Calculations on the (11-20) facet of lanthanum magnesium vanadium oxide (La<sub>2</sub>MgVO<sub>6</sub>) [R-3, No. 148] (O termination above O and O, from the bulk band edges) with r2SCAN+U yield an IP of 5.00 eV. With r2SCAN with HSE06 band edges, we obtain for a Ba antisite on the Pd site in BaPd(PO<sub>4</sub>)<sub>2</sub> [C2/m, No. 12] (remark: further charges may be stable) a no. of unpaired e⁻ (charge 0) of 0.00, a no. of unpaired e⁻ (charge -1) of 1 and a no. of unpaired e⁻ (charge -2) of 0.00.